DFT results

Calculations on SrLi3 (space group Pm-3m) with DFT (PBEsol) yield an average DOS within approximately ±0.4 eV of the Fermi level of 0.832 states/eV per atom and a highest Γ-point phonon frequency of the simulation cell of 253.8 cm^-1.

With DFT (PBEsol), we obtain for orthorhombic In₅Mg₂Zr (space group No. 21) an average DOS within approximately ±0.4 eV of the Fermi level of 0.498 states/eV per atom and a highest Γ-point phonon frequency of the simulation cell of 204.4 cm^-1.

Calculations on Y2Mn4SnSi3 (space group Amm2) with DFT (PBEsol) yield an average DOS within approximately ±0.4 eV of the Fermi level of 0.646 states/eV per atom, a spin polarisation near the Fermi level of -12.29 %, a Voigt–Reuss–Hill shear modulus of 58.90 GPa, a modulus of elasticity (Hill average) of 153.0 GPa, a highest Γ-point phonon frequency of the simulation cell of 415.4 cm^-1 and a largest local spin magnetic moment μ_spin of 1.868 μB.

Calculations on VW (space group Cmmm) with DFT (PBEsol) yield an average DOS within approximately ±0.4 eV of the Fermi level of 0.918 states/eV per atom and a highest Γ-point phonon frequency of the simulation cell of 315.9 cm^-1.